Calculated properties

| compound | space group | case | functional | result |
|---|---|---|---|---|
| Cr2O3 | R-3c | temperature: 300, grain: 20 | Boltzmann equation in PBEsol | average phonon linewidth-to-frequency ratio at 300 K from the Boltzmann transport equation with PBEsol 0.69 %; relative contribution of phonon coherences to the lattice thermal conductivity at 300 K (BTE, PBEsol) 0.87 % |
| cubic Ca₃Hg₃Sb₄ | I4̄3d, no. 220 | temperature: 300 | Boltzmann equation in PBEsol | average phonon linewidth-to-frequency ratio at 300 K from the Boltzmann transport equation with PBEsol 4.36 % |